Computed values

We ran r2SCAN on a Ga atom (bonded to 4 O; 2.76 Å from the defect) at an O vacancy (charge +2; the missing O was bonded to 1 In, 1 Ga and 2 Zn; nearest metals In at 2.3 Å, Zn at 2.4 Å, Zn at 2.5 Å, Ga at 2.8 Å and Zn at 3.4 Å) in low-density amorphous structure of InGaZnO₄ at 5.24 grams per cubic centimetre (remark: not checked against measurements; a learned potential made the glass; without the cell's charged background, about 0.2 eV higher per unit of positive charge; with the core hole its sign may differ) and found that its ΔEB(Ga 1s, initial state) with respect to the pristine-film Ga average is 1.02 eV and its Ga 1s binding energy shift without final-state effects, relative to the same atom in the absence of the defect is 0.59 eV.
When a Ga atom (neighbours O at 1.84, 1.91, 1.97 and 2.01 Å; H at 1.71 Å; nearest metal Ga at 2.85 Å; 1.71 Å from the defect) at an O vacancy holding two H (charge +2; as one H on metal and a hydroxyl; the missing O was bonded to 3 Ga; nearest metals Ga at 1.8 Å, Ga at 1.9 Å, Ga at 2.4 Å, Ga at 3.1 Å and Ga at 3.5 Å) in amorphous Ga₂O₃ (a-Ga₂O₃) is calculated with r2SCAN (remark: not checked against measurements; a learned potential made the glass; without the cell's charged background, about 0.2 eV higher per unit of positive charge; with the core hole its sign may differ), the ΔEB(Ga 1s, initial state) with respect to the pristine-film Ga average is 0.69 eV and the Ga 1s binding energy shift without final-state effects, relative to the same atom in the absence of the defect is 0.62 eV.